Computed values

DFT-r2SCAN gives the (0001) surface of BaNi3Ge2 (P63/mmc) (another cut, no spin) a surface energy per unit area of 1.1 J m⁻².
HSEsol gives CaCd3Ti2Sn2O12 (P1) a theoretical band gap of 4.4 eV.
r²SCAN+rVV10 gives MgGa2GeN4 (I-42m) (temperature: 300) a lattice contribution to the c-axis thermal conductivity at 300 K from Boltzmann transport theory at the r2SCAN level of 95.01 W m⁻¹ K⁻¹.
DFT-r2SCAN gives WTiBiO6 (R3) a net spin moment of 0.0 Bohr magnetons per atom.
DFT-r2SCAN predicts that NiCrTiS4 (Imma) has a ΔH_f of -1.1 eV/atom.
r²SCAN+rVV10 predicts that GaRu4Ge3 (Im-3m) has a net spin moment of 0.0 Bohr magnetons per atom.
DFT-r2SCAN predicts that the (10-10) surface of RbAg2Au3 (P6/mmm) has a surface energy per unit area of 0.6 J m⁻².
Meep, on r²SCAN with the gap of HSE06 predicts that Li6ScGaN4 (I213) has an ER of the wire-grid polarizer (WGP) at 193 nm of 33.7 dB and a transmission of the wire grid at 193 nm of 24 %.
r²SCAN+rVV10 gives the (0 0 1) face of Te3SeO8 (P-1) a VBM depth below vacuum of 6.4 eV.
r²SCAN+D4 gives Li2Se2 (R-3m) a mass density of 3.13 g/cm3.
DFT-r2SCAN gives Mn2YH (C2/m) an elastic shear modulus of 45 GPa and a Young's modulus (Y) of 106 GPa.
HSE06, of the electrons alone, at long wavelengths gives NbBi3O7 (P21) a linear birefringence of 0.025 and a real part of the refractive index of 2.333.
DFT-r2SCAN gives Nd3CaTe4 (R-3m) (remark: 4f levels left out) a theoretical band gap of 0.0 eV.
r²SCAN+rVV10 predicts that SnBi2AgTlSe3S2 (R3m) has an elastic shear modulus of 19 GPa and a Young's modulus (Y) of 52 GPa.
DFT-r2SCAN predicts that BaTb2PdO5 (Pnma) (remark: 4f moments left out) has a net spin moment of 0.0 Bohr magnetons per atom.
Boltzmann equation in r²SCAN+rVV10 predicts that Mo2SiSe2S4 (P-3m1) (temperature: 300) has an average κ_L at 300 K (BTE, r2SCAN) of 37.56 W m⁻¹ K⁻¹, a lattice thermal conductivity along the least conductive direction at 300 K (BTE, r2SCAN) of 1.22 W m⁻¹ K⁻¹, a r2SCAN+rVV10 anisotropy ratio (max/min) of the lattice thermal conductivity at 300 K of 45.8, a mode-averaged phonon linewidth normalized by frequency at 300 K in r2SCAN with van der Waals corrections of 0.4 % and a Wigner coherence term as a fraction of the total lattice thermal conductivity at 300 K (r2SCAN, Boltzmann transport) of 0.29 %.
DFT-r2SCAN gives Y3CCl3 (I4132) an elastic shear modulus of 39 GPa and a Young's modulus (Y) of 96 GPa.
DFT-r2SCAN gives CuAsTeSe (P21/m) an incompressibility of 28 GPa.
DFT-HSE06 gives TaZrSiBO8 (I-4m2) a theoretical minimum direct energy gap of 5.13 eV.
r²SCAN+rVV10 predicts that the (0 0 1) face of ZnCd2Hg2Te5 (I-4m2) (remark: may be polar) has a surface energy per unit area of 1.1 J m⁻².
optB86b-vdW gives AlTiTe (P4/nmm) a ΔH_f of -0.5 eV/atom.
the bands' velocities (r²SCAN, with PBEsol's spin-orbit correction) predicts that AgPtMg2 (Fm-3m) (spin-orbit: if heavy) has a ħω_p (r²SCAN) of 7.43 eV.
DFT-r2SCAN gives CaSnN2 (R-3m) a mass density of 5.94 g/cm3, a ΔE vs. competing phases of -85 meV/atom and a cohesive energy per atom of 4.33 eV/atom.
DFT-r2SCAN predicts that the (0001) face of NiGe (P6/mmm) (spin polarisation off) has a surface energy per unit area of 0.9 J m⁻².
r²SCAN+D4 gives A7 P a net spin moment of 0.0 Bohr magnetons per atom.
DFT-r2SCAN predicts that RePN4 (I-4) has a ΔH_f of -0.1 eV/atom.
r²SCAN, for the best-conducting or the mean polarisation predicts that Li4SiB2 (P-6m2) (remark: above a zero of ε1 at 0.71 eV that is too damped to count) has a lowest plasmon energy for the electric field along the most conductive direction or averaged over directions of 7.47 eV.
r²SCAN+rVV10 gives ZnN2O2F4 (C2/m) a ΔH_f of -1.2 eV/atom.
DFT-r2SCAN gives Ag (Cmcm) a net spin moment of 0.0 Bohr magnetons per atom.
DFT-r2SCAN gives the (1 1 0) face of rutile OsO2 a surface energy per unit area of 1.7 J m⁻².
DFT-r2SCAN gives the (0 1 0) face of NbGdO3 (Pca21) (remark: may be polar) a surface energy per unit area of 1.9 J m⁻².
DFT (LDA) gives IrTe2 (P2/m) a ΔH_f of -0.3 eV/atom.